Simulation summary

HISS predicts that F-doped amorphous In-Zn-O (one F_O, In:Zn = 1:3) (at an O site originally bonded to Zn at 2.02 Å, In at 2.11 Å, In at 2.11 Å, In at 2.45 Å, Fermi level at the conduction band minimum, against ½F2 and ½O2) (remark: a learned potential made the glass; not checked against measurements; one site in one model) has a defect formation energy, q = +1 of -0.95 eV.